Computed values

MACE-MPA-0 (machine-learned potential) run on TaPd2Pt (P4/mmm) finished: formation enthalpy = -0.4 eV per atom
MACE-MPA-0 (machine-learned potential) run on monoclinic La2Sn2S3OCl2 (Pm, no. 6) finished: B0 = 15 GPa
HSE06+D3(BJ) run on As2Se3 (C2/m) (remark: doubtful: it includes the strain energy of another functional's geometry) finished: formation enthalpy = -0.1 eV per atom; vs measured: As2Se3 (phase not stated): formation enthalpy -102.6 kJ/mol
GGA-PBEsol run on tetragonal Ge2N2S (I4/mmm, no. 139) finished: average volume per atom = 16 Å^3/atom
HSE run on monoclinic ordered Sn0.25Si0.75 (C2/m, no. 12) finished: cell length a = 13.40 Å, unit-cell parameter b = 4.041 Å, c-axis lattice parameter = 6.991 Å, calculated density = 3.612 g/cm³, ⟨dNN⟩ = 2.409 Å, β angle of the conventional unit cell = 99.59 deg
GGA-PBEsol run on monoclinic ordered Ba0.125Sr0.875Pb2 (Pm, no. 6) finished: calculated density = 8.553 g/cm³, ⟨dNN⟩ = 3.233 Å, cell length a = 9.378 Å, unit-cell parameter b = 7.108 Å, c-axis lattice parameter = 11.84 Å, β angle of the conventional unit cell = 90.66 deg
MACE-MPA-0 (machine-learned potential) run on rhombohedral NaAg2InCl6 (R3, no. 146) finished: average volume per atom = 26 Å^3/atom
LAK run on tetragonal ordered Cs0.5Rb0.5HI2 (I422, no. 97) finished: average volume per atom = 40 Å^3/atom
PET-OMAD-S (machine-learned potential) run on orthorhombic In2Al2NSb3 (Amm2, no. 38) finished: average volume per atom = 27 Å^3/atom
r²SCAN run on Heusler MnCo2Sn, +3.38% [110]/[001] shear strain finished: DOS near EF (about ±0.2 eV) = 0.435 states/eV per atom, avg. Fermi velocity vF = 4.827 10⁵ m/s, spin polarisation in the vicinity of the Fermi level = 18.17 %, highest spin magnetic moment among all atomic sites = 3.456 μB, strain energy Es = 5.650 meV atom⁻¹, shear stress component = 4.137 GPa; vs measured: unstrained MnCo2Sn (L2_1, Fm-3m): ordered moment 4 μB (for Mn)
GFN1-xTB (tight binding) run on SnSi4C5 (I-4m2) finished: calculated Eg (direct) = 2.119 eV
LDA run on hexagonal TiCd2 (P6/mmm, no. 191) finished: DOS near EF (about ±0.2 eV) = 0.940 states/eV per atom, avg. Fermi velocity vF = 2.961 10⁵ m/s, highest spin magnetic moment among all atomic sites = 0.000 μB